Calculations on Ti4Zn2N (Fd-3m) with DFT (r2SCAN) yield a root-mean-square Fermi velocity of 1.26 10⁵ m/s, a plasma frequency along a of 1.56 eV, a plasma frequency along b of 1.56 eV and a plasma frequency along c of 1.56 eV. With r²SCAN, from the optical spectrum, we obtain for Al2YC2 (P-3m1, no. 164) a plasma energy of the free electrons of 4.85 eV. With Boltzmann equation in r²SCAN+U, we obtain for Hg-1234 (HgCu4Ca3Ba2O10) a share of the lattice thermal conductivity that is tunnelling between modes at 300 K by the Boltzmann equation in r2SCAN+U of 13.00 % and a mean width of the phonons, as a share of their frequency, in r2SCAN+U at 300 K of 3.3 %. Calculations on NdZn2GaGe (I4mm) with DFT (r2SCAN) yield a density of 7.34 g/cm³ and a states at Fermi level of 0.314 per eV per atom. Calculations on K2NaMoO3F3 (R3) with r²SCAN+rVV10 yield a net magnetic moment of 0.0 μB per atom. Calculations on ZnCa4Si7 (C2, no. 5) with DFT (r2SCAN) yield a formation energy of -0.4 eV per atom. Calculations on Bi2Hg4TaF12 (P1) with r²SCAN+rVV10 yield a volume of 18 Å³ per atom. Calculations on Cu2BaO4 (Cmmm, no. 65) (temperature: 300) with r²SCAN+U yield a lattice thermal conductivity along c at 300 K by the Boltzmann equation in r2SCAN+U of 5.83 W/(m K). Calculations on Pt2PdCuO7 (P-1, no. 2) with r²SCAN+U yield a largest atomic moment of 0.65 μB, a magnetisation of 0.00 T and a lead of parallel spins over the best other order of -8.8 meV per magnetic atom. Calculations on Pt3Rb4S5 (R-3, no. 148) with DFT (r2SCAN) yield a shear modulus of 7 GPa and a Young's modulus of 20 GPa. With DFT (r2SCAN), we obtain for Hf7C5Cl4 (P-3m1, no. 164) a formation energy of -1.5 eV per atom. With hybrid DFT (HSE06), we obtain for K2TlAsTe3 (P213) a calculated least direct gap of 1.67 eV.